Simulation summary

MACE-MPA-0 (machine-learned potential) gives Cu1 Mn3 (space group Pmmn) (uniaxial strain ε = -0.75% along [001]) an atomic volume of 11.9 Å³/atom. PBEsol predicts that SrNiSi2 (space group Cmcm) has an atomic volume of 17.8 Å³/atom. PET-OMat-S (machine-learned potential) gives Pd6 Se1 (space group R-3m) an atomic volume of 15.7 Å³/atom. PBEsol predicts that Al1 Ga2 In1 Mn2 (space group Cm) has an atomic volume of 16.6 Å³/atom.